Relaxed structures from a DFT study of these cases, among others:
- the reaction 1/2 N2(g) → N(surface) on initially bare NiAl(110), after adsorbing 1.1 N per nm²
- the reaction N(g) → N(surface) on initially bare NiAl(110), after adsorbing 1.1 N per nm²
- the reaction NH3(g) → N(surface) + 3/2 H2(g) on initially bare NiAl(110), after adsorbing 1.1 N per nm²
- the removal of one surface atom as Ni(g) on initially bare NiAl(110), after adsorbing 1.1 N per nm²
- the removal of one surface atom as Ni(g) on bare NiAl(110)
- the reaction 1/2 N2(g) → N(surface) on initially bare NiAl(110), after adsorbing 4.3 N per nm²
- the reaction N(g) → N(surface) on initially bare NiAl(110), after adsorbing 4.3 N per nm²
- the reaction NH3(g) → N(surface) + 3/2 H2(g) on initially bare NiAl(110), after adsorbing 4.3 N per nm²

They can include metastable forms and reference structures, such as a clean host or a free molecule. Learned potentials proposed many of the starting structures, and made any amorphous part.

The surface at one coverage (Al32N16Ni32, net moment 0.9 μB), relaxed in r2SCAN+rVV10 with the first 32 atoms held:
80
Lattice="11.4299 0 0 -5.7149 8.0822 0 0 0 26" pbc="T T F"
Al 1.429 0 2
Al 4.286 0 2
Al 7.144 0 2
Al 10.001 0 2
Ni 0 2.021 2
Ni 2.857 2.021 2
Ni 5.715 2.021 2
Ni 8.572 2.021 2
Al -1.429 4.041 2
Al 1.429 4.041 2
Al 4.286 4.041 2
Al 7.144 4.041 2
Ni -2.857 6.062 2
Ni 0 6.062 2
Ni 2.857 6.062 2
Ni 5.715 6.062 2
Ni 0 0 4.021
Ni 2.857 0 4.021
Ni 5.715 0 4.021
Ni 8.572 0 4.021
Al -1.429 2.021 4.021
Al 1.429 2.021 4.021
Al 4.286 2.021 4.021
Al 7.144 2.021 4.021
Ni -2.857 4.041 4.021
Ni 0 4.041 4.021
Ni 2.858 4.041 4.021
Ni 5.715 4.041 4.021
Al -4.286 6.062 4.021
Al -1.429 6.062 4.021
Al 1.429 6.062 4.021
Al 4.286 6.062 4.021
Ni 2.864 6.032 5.817
Ni 5.675 6.084 5.8
Ni -0.204 1.936 5.893
Ni 5.774 1.92 5.937
Ni 4.33 3.915 5.934
Ni -2.884 6.205 5.916
Ni 8.491 1.922 5.965
Ni 1.351 7.94 6.005
Ni 3.28 1.689 6.085
Al 6.96 3.979 6.114
Al -1.156 7.852 6.1
Ni 0.25 5.687 6.231
Al 1.807 3.788 6.311
Al -4.422 8.073 6.309
Al 4.07 8.059 6.523
Al -1.524 3.925 6.562
N 1.515 1.834 6.749
N -3.171 4.827 7.187
N 3.367 4.021 7.518
N 5.479 7.218 7.523
Ni 4.332 5.589 7.675
N 8.624 0.79 7.848
Ni 6.968 6.064 7.812
Ni 0.476 2.685 7.968
Ni 4.594 2.669 8.011
N 0.735 5.797 8.063
Ni 2.167 6.969 8.098
Ni -0.161 7.37 8.144
Al 6.971 1.66 8.223
N -1.194 3.419 8.453
N 5.333 0.985 8.807
Al -2.703 4.401 8.954
Al 9.549 1.811 9.133
N 3.467 6.131 9.291
N 7.611 2.986 9.45
Al 2.918 4.311 9.42
Al -0.166 4.754 9.366
Al 5.094 7.139 9.499
N 1.243 3.49 9.79
Al 6.123 4.065 9.833
N -1.746 5.715 9.868
N 6.587 5.919 9.877
N 10.834 0.839 10.014
Al 4.063 1.471 10.012
N 4.421 3.295 9.992
Al -3.166 6.839 10.091
Al 1.042 1.641 10.155
N 2.536 0.577 10.357
